Task: estimate the result of a mean-field microkinetic model on optB88-vdW//rev-vdW-DF2 (worse than guessing on published processes) for the EBCHDRu/NH3 thermal ALD process for Ru on Ru(10-15) (doses: 10 Pa for 2 s then 100 Pa for 10 s, with 5 s purges, PhEt: ethylbenzene, chd: 1,3-cyclohexadiene) (remark: this model missed its lab check; every site acts as a step edge in the model; the precursor already loosens a ligand as it lands; the model has no sink for the precursor's carbon, so any that stays limits growth; no growth of Ru, with solid C favoured; that may be false, as this functional puts deposition too far uphill).
Answer: net growth per cycle (GPC) of Ru at 100 °C 0.097 atoms/nm²